Computed values

At the r²SCAN level, La4Al3In (C2/m) shows a mean distance between the indium site and the 4 closest atoms of 2.894 Å.